{"compound": "RbTeF6", "space_group": "No. 166", "method": "r2SCAN", "electron eff. mass (ab plane) [m_0]": 5.2, "effective mass of electrons along the crystallographic c axis [m_0]": 7.8}
{"compound": "Ra2BiF8 (radium bismuth fluoride)", "space_group": "No. 44", "method": "r2SCAN", "effective electron mass in the b direction [m_0]": 11, "effective electron mass in the a direction [m_0]": 36, "effective mass of electrons along the crystallographic c axis [m_0]": 45}
{"compound": "NaMn5S8 (sodium manganese sulfide)", "space_group": "No. 1", "method": "r2SCAN", "me* (25° from [1−1−1]) [m_0]": 1.2, "me* (29° from [110]) [m_0]": 1.5, "me* at 16° from c [m_0]": 3.6}
{"compound": "Cs8Br4Cl3", "space_group": "No. 12", "method": "r²SCAN+rVV10", "effective electron mass in the b direction [m_0]": 0.64, "effective electron mass in the a direction [m_0]": 0.64, "electron effective mass perpendicular to the ab plane [m_0]": 16}
{"compound": "PaSe4Br6", "space_group": "No. 2", "method": "r²SCAN+rVV10", "me* (4° from [111]) [m_0]": 9.4}
{"compound": "Ca6N3Se", "space_group": "No. 11", "method": "r2SCAN", "effective electron mass in the b direction [m_0]": 1.1, "electron effective mass in a direction tilted 5 degrees from the a axis [m_0]": 1.3, "conduction-band effective mass at 5° from the normal to the (001) plane [m_0]": 3.8}
{"compound": "SmVO3", "space_group": "P21/c", "method": "r²SCAN+U", "conduction-band effective mass at 21° from the normal to the (001) plane [m_0]": 4.5, "me* (16° from [10−1]) [m_0]": 7.0, "effective electron mass in the b direction [m_0]": 9.0}
{"compound": "Ba2BiF8", "space_group": "Imm2", "method": "r2SCAN", "effective electron mass in the b direction [m_0]": 13}